DFT results

DFT-PBEsol gives the point defect Au_Pt in Pt-Hg-In compound PtHgIn in P4_2/mmc (Au doping level: 12.5%) (remark: doubtful: the k-mesh, or the interpolation on it, may be too coarse) an electronic density of states near the Fermi level (within about 0.4 eV) of 0.395 states/eV per atom.
revPBE gives Ni6Sn2BiSb (nickel tin bismuth antimonide) in Pmm2 an electronic density of states near the Fermi level (within about 0.4 eV) of 0.511 states/eV per atom.
DFT-PBEsol gives a neutral Si vacancy (next to 1 C) in Si3CGe2 in P3m1 (24-atom cell) an electronic density of states near the Fermi level (within about 0.4 eV) of 0.240 states/eV per atom.
DFT-PBEsol predicts that CoFeMn2V2Ti2 in P4mm has an electronic density of states near the Fermi level (within about 0.4 eV) of 0.693 states/eV per atom, an electron spin polarization in an energy window around EF of 15.30 %, a max. atomic spin moment ms of 0.532 μ_B and an energy relative to the composition-weighted average of TiVMnFe and TiVMnCo in their P4mm forms of 1.890 meV per atom.
rev-vdW-DF2 predicts that the point defect Cu_Ni (next to 4 Pt and 6 Si) in ordered PtNiGe0.75Si1.25 in Pm (1 out of 8) has an electronic density of states near the Fermi level (within about 0.4 eV) of 0.295 states/eV per atom.
DFT-r2SCAN gives the point defect Mo_Ti (site 2 of 2) in HfTi2CN2 in Imm2 (1 out of 10) an electronic density of states near the Fermi level (within about 0.4 eV) of 0.328 states/eV per atom.
r²SCAN+rVV10 predicts that WMoC (tungsten molybdenum carbide) in P2_1/c has an electronic density of states near the Fermi level (within about 0.4 eV) of 0.507 states/eV per atom.
PBE+D3(BJ) gives a neutral As interstitial in As in Cmce (24-atom cell) an electronic density of states near the Fermi level (within about 0.4 eV) of 0.263 states/eV per atom.
DFT-r2SCAN predicts that the Eu-Ga compound EuGa4 in I4/mmm (remark: doubtful) has an electronic density of states near the Fermi level (within about 0.4 eV) of 0.499 states/eV per atom and an electron spin polarization in an energy window around EF of 58.39 %.
DFT-r2SCAN gives Hf3MoN2 in C2 an electronic density of states near the Fermi level (within about 0.4 eV) of 0.479 states/eV per atom.
PW91 gives Pt3Ni2PdFeMn in Amm2 an electronic density of states near the Fermi level (within about 0.4 eV) of 0.833 states/eV per atom, an electron spin polarization in an energy window around EF of -18.88 % and a max. atomic spin moment ms of 3.603 μ_B.
DFT-r2SCAN predicts that the point defect B_C (next to 4 Si) in WSiC2 in P3m1 (1 out of 16) has an electronic density of states near the Fermi level (within about 0.4 eV) of 0.263 states/eV per atom.